DFT results

At the r²SCAN+rVV10 level, the point defect Rh_{Bi} (site 2 of 2) in GeBi4Te7 (space group P-3m1) (1/16 substitution) shows a cell length a of 4.335 angstrom, a lattice constant c of 24.27 angstrom, an average distance from the dopant site to its 6 nearest neighbors of 2.740 angstrom and a relative change in volume per atom of -1.699 %. At the r²SCAN level, C14 Laves phase KNa2 shows a cell length a of 7.457 angstrom, a lattice constant c of 12.30 angstrom, a crystal density of 0.954 g/cm³, an average nearest-neighbor distance ⟨dNN⟩ of 3.947 angstrom and a shortest interatomic distance of 3.727 angstrom. As measured, KNa2 (P63/mmc) has a = 7.48, c = 12.27 Å (MgZn2 type (C14)). At the r²SCAN level, ZrCo2Zn (space group Fm-3m) shows a cell length a of 5.982 angstrom. At the r²SCAN level, SrBe2PAs (space group I4mm) shows a cell length a of 3.736 angstrom, a lattice constant c of 12.69 angstrom, a crystal density of 3.967 g/cm³, an average nearest-neighbor distance ⟨dNN⟩ of 2.453 angstrom and a shortest interatomic distance of 2.245 angstrom.